clean (001)-oriented monoclinic HfO$_2$ surface, C atom (bonded to 3 H and N; one of 2 alike) of intact adsorbed HNMe2, coverage 0.95 per nm² by r²SCAN on r²SCAN+rVV10 geometries (remark: the surface is metastable, as it has a lower form) -> ground-state QTAIM charge of C 0.31 e, C Bader charge (core-hole state, incl. hole charge) -0.78 e, adsorbate's uptake of Bader electrons in response to core ionisation (overstates the charge transfer) 0.13, initial-state ΔBE(C 1s) range across like atoms (max − min) 0.18 eV
MoI$_4$(ads) on H-precovered Mo(110) with an H areal density of 10.7 × 10^14 cm⁻², 1.12 nm² cell by rev-vdW-DF2 (remark: this method missed its lab check on clean surfaces; it may split as it lands) -> E$_{ad}$ (negative = bound) -5.71 eV
3-atom Rh nanocluster on the clean surface of hexagonal La$_2$O$_3$, (0001) orientation, unreacted with the surface by GGA-PBEsol (remark: the same calculation in r2SCAN+rVV10 missed its lab check) -> energy change on going from the flat-lying to the heaped or upright form 0.89 eV
CHCN* → CHC* + N* step on the (101) face of Al/Cu-terminated θ-CuAl$_2$ by harmonic transition-state theory on r²SCAN+rVV10//rev-vdW-DF2 (remark: the same calculation in rev-vdW-DF2 missed its lab check on barriers; the surface itself rearranges) -> log10 k$_f$(200 °C) in s⁻¹ -0.5, log10 k$_f$(300 °C) in s⁻¹ 1.8, log10 k$_f$(400 °C) in s⁻¹ 3.5, log10 of the reverse reaction rate per site in s⁻¹ at unit coverages and 300 °C 1.6
P42/nmc tetragonal HfO$_2$:(La,H), La on 6.25% of cation sites, H on 3.12% of anion sites, stress-free, one quasi-random Hf30La2O62H2 cell by HSE06 hybrid DFT (remark: not checked against measurements; the tetragonal cell is distorted, and is tetragonal only on average) -> ε$_∞$ (mean) 4.46
2×1-reconstructed clean Ge(001), neutral Te atom on Ge's site, 1.28 nm² cell by r²SCAN+rVV10 -> bond length averaged over all bonds from a second-atomic-layer Te atom to the host lattice 2.73 angstrom, mean Te–host bond distance at a third-layer site beneath a dimer row 2.71 angstrom, mean tellurium–host bond length in the fourth atomic layer between the dimer rows 2.74 angstrom, average bond length between a Te atom in the sixth atomic layer and its host neighbors 2.72 angstrom, mean nearest-neighbour Te–host distance in the ninth atomic layer 2.73 angstrom
bare Rh(111) surface, gain peak (mostly the antisymmetric C-H stretch of CH3 bonded to C; the lower in wavenumber of 2 such) in the infrared difference spectrum (after less before, reacting groups only, field normal to the surface, 20 cm-1 line width) of the step ZnEt2 → ZnEt* + Et*, 1.0 nm² cell by r²SCAN+rVV10 (remark: such values missed their lab check in r2SCAN+rVV10; the product may have lower forms) -> vibrational frequency in the harmonic approximation 2991 cm⁻¹
HCHO* → CH$_2$* + O* on Ru(0001) already carrying 2.9 × 10¹⁴ CH$_2$CHCH$_2$/cm², 1.02 nm² cell by harmonic transition-state theory on rev-vdW-DF2 (remark: this method missed its lab check on clean surfaces' barriers; any barrier to entering the layer is left out) -> base-10 logarithm of the reaction probability per incident gas molecule at 300 °C, if not blocked by the layer -0.1
pseudomorphic Al$_{0.25}$Ga$_{0.75}$N layer on a GaN(0001) substrate, Ga atom (bonded to 3 N at 1.96 to 2.00 Å; 1.9 Å from the defect's centre; 0.9 Å into the Al0.25Ga0.75N from the interface at the N face (000-1) of GaN) at an N vacancy (charge 0; spin moment 1 μB; 1.6 Å into the Al0.25Ga0.75N from the interface at the N face (000-1) of GaN) in a stack by r²SCAN ΔSCF on HSE06 geometries (remark: atoms' shifts narrowly missed their lab check; one small model of the interface; the alloy is an ordered stand-in; the mean of any spin-split line; includes this model's interface dipole) -> Ga 2p BE shift (reference: mean line position inside defect-free GaN) -0.28 eV
bixbyite In$_2$O$_3$ (space group Ia$\bar{3}$), O monovacancy complexed with a Sn-for-In substitution, on the In site with 6 O neighbours at a mean 2.19 Å, net spin 1 μB at charge +2 and 0 μB at charge +1 by HSE06 hybrid DFT (remark: one charge is never the lowest (negative U); the pair isn't bound at some charges; the host also self-traps holes; from an extrapolated curve; such barriers missed their lab check, and real ones can be far lower) -> Marcus barrier height for hole trapping at the defect with charge +1 0.61 eV
aqueous conversion of [Zr(C2H3O2)(OH)2(H2O)5]⁺ (dodecahedral, singlet, ligand bound by 1 carboxyl O) to [Zr(C2H3O2)(OH)2(H2O)2]⁺ (octahedral, singlet, ligand bound by 2 carboxyl O), balanced by liquid water; ligand, in any protonation state: acetate by ωB97M-V/SMD//B3LYP-D4 with no outer waters (remark: not checked against measurements) -> standard-state Gibbs free energy change (25 °C) -8.5 kJ/mol
Si (space group Fd$\bar{3}$m), vacancy-type Frank partial with interstitial Zn at its core,, Burgers vector 1/3⟨111⟩, line along ⟨110⟩, fault plane (111), core structure: 5/7 ring, with every atom fourfold, one defect per 15.4 Å of line by r2SCAN meta-GGA (remark: this method missed its lab check) -> binding energy to the dislocation (positive = attractive) for a mid-gap Fermi level, charge state 0 at the core and +1 in the bulk 1.43 eV, dislocation binding energy of the defect with charge +1, positive if attractive 1.19 eV, dislocation binding energy of the defect with charge 0, positive if attractive 1.44 eV
sphalerite (SZn), Zn monovacancy complexed with an Ag-for-Zn substitution, charge -1, atom: Zn with 3 S at 2.25 to 2.28 Å, 4.2 Å from the defect by r2SCAN meta-GGA -> Zn Bader charge q (ground state) 0.91 e, change in Zn Bader charge relative to the perfect crystal -0.03 e
NH$_2$/Ir(100), 1.19 nm² cell by rev-vdW-DF2 -> work function at an adsorbate density of 6.7 nm⁻² 2.93 eV, q$_{Bader}$ per adsorbate (average, 6.7 nm⁻²) -0.28 e, work function at an adsorbate density of 7.6 nm⁻² 2.69 eV, q$_{Bader}$ per adsorbate (average, 7.6 nm⁻²) -0.30 e, work function at an adsorbate density of 8.4 nm⁻² 3.03 eV, q$_{Bader}$ per adsorbate (average, 8.4 nm⁻²) -0.30 e
wurtzite ZnO with 4.17% Co on the cation sublattice, stress-free, one quasi-random Zn46Co2O48 cell by GGA-PBEsol (remark: not checked against measurements) -> a lattice parameter 3.228 angstrom, unit-cell edge c 5.214 angstrom
orthorhombic (Pca2_1) HfO$_2$(001) ferroelectric capacitor with Rh(110) electrodes at zero bias, 8 cation planes thick, fcc Rh strained to fit the film, abrupt single-domain model, polarization counted from cubic fluorite, polarized from bottom to top, with one O moved from the film's outermost layer into the electrode at the bottom interface, one per 79 Å², neutral cell by LDA on r²SCAN+rVV10 geometries (remark: the same calculation in r2SCAN+rVV10 missed its lab check) -> film-to-electrode O transfer energy ΔE 2.78 eV
SiO$_2$ on Si$_{0.75}$Ge$_{0.25}$(110) pseudomorphic to Si, O atom (bonded to 2 Si at 1.61 Å with an angle of 140°; 3.8 Å from the defect's centre; 3.5 Å into the amorphous SiO2 from the interface) at a Si dangling bond (backed by three Si, a centre of the Pb family) with added F (charge 0; 0.3 Å into the Si0.75Ge0.25 from the interface) in a stack by PBEsol ΔSCF on HSE06 geometries (remark: atoms' shifts narrowly missed their lab check; one small model of the interface) -> ΔE$_B$(O 1s) referenced to the average line position inside the a-SiO$_2$ layer without the defect -0.22 eV, initial-state contribution to the O 1s core-level shift relative to the mean line position inside defect-free amorphous SiO$_2$ -0.25 eV, O 1s final-state shift, referenced to the mean peak position in the interior of the pristine amorphous SiO$_2$ 0.03 eV
the aqueous oxidation of the In-As bond of In(OH)2(H2O)-AsH2 (a cluster model of InAs) by H2O2 with H3O⁺, 3 further explicit waters, etchant at 1 mol/L, its parts already together, multistep oxidation by ωB97M-V/C-PCM//B3LYP-D4 (remark: this method missed its lab check; probably too high, as this functional overestimates saddles with a long O-O bond; includes the metal's uptake of water; the metal may hold too few waters) -> relative free energy of transition state 1 from the separated reactants, As–O bond making and O–O bond breaking, 25 °C 30.4 kJ/mol
amorphous In-Ga mixed oxide with a molar In-to-Ga ratio of 1:2, O atom (neighbours Ga at 1.82 Å (which has 4 O), In at 2.21 Å (7 O), In at 2.22 Å (5 O); 2.97 Å from the defect) at an O vacancy (charge 0; the missing O was bonded to 1 In and 2 Ga; nearest metals In at 1.7 Å, Ga at 1.8 Å, Ga at 2.8 Å, Ga at 3.1 Å and In at 3.3 Å) by r²SCAN with a full core hole (remark: such values missed their lab check; a learned potential made the glass; includes a lasting rearrangement of the glass) -> shift in the O K-edge absorption threshold with respect to the same atom without the defect -0.54 eV, centre-of-gravity shift of the O K-edge absorption spectrum with respect to the same atom in the defect-free cell 0.00 eV
SiH2(NEt2)2 adsorbed on bare GaAs(110), coverage 0.55 per nm², intact by r²SCAN+rVV10 -> shortest N-Ga bond length between adsorbate and surface 2.19 angstrom, largest change in Si-N bond length on adsorption 0.105 angstrom, largest change in C-N bond length on adsorption 0.038 angstrom, largest change in Si-H bond length on adsorption -0.021 angstrom
AlN, N monovacancy complexed with a Sc-for-Al substitution, charge -2, spin 1/2, about C1 symmetry, nucleus: Sc with 3 N at 2.13 to 2.18 Å, part of the defect and with the most spin by PBEsol on HSE06 geometries -> spin-up minus spin-down electron count in the atom's Voronoi cell 0.329 electrons
CCHCHCHC adsorbed on the Al/Ru-terminated RuAl(110) surface by rev-vdW-DF2 -> net charge of the adsorbed species by Bader analysis -1.35 e, ΔWF on adsorption, 1.01 nm² per adsorbate -0.39 eV, highest harmonic wavenumber of the adsorbate 3068 cm⁻¹
non-crystalline In–Ga–Zn oxide with [In]:[Ga]:[Zn] = 3:1:1, O atom (bonded to 4 In; 3.41 Å from the defect) at an O vacancy (charge +2; the missing O was bonded to 2 In and 1 Ga; nearest metals Ga at 1.8 Å, In at 2.0 Å, In at 2.5 Å, In at 3.4 Å and Zn at 3.5 Å) by LAK on r²SCAN geometries (remark: such values missed their lab check; a learned potential made the glass; includes a lasting rearrangement of the glass; the sign means little, as η is near 1) -> NQCC C_Q for ¹⁷O -1.00 MHz
amorphous In-Zn oxide (In:Zn = 1:2), Zn atom (neighbours O at 1.93, 1.96, 1.97 and 2.05 Å; nearest metal Zn at 3.08 Å; 2.43 Å from the defect) at interstitial H (charge +1; as a hydroxyl; nearest metals Zn at 2.4 Å, Zn at 2.5 Å, Zn at 2.6 Å, Zn at 2.7 Å and In at 2.7 Å) by r²SCAN ΔSCF (remark: not checked against measurements; a learned potential made the glass; without the cell's charged background, about 0.2 eV higher per unit of positive charge) -> core-electron binding energy shift ΔCEBE of Zn 2p from the Zn mean in the defect-free film 0.14 eV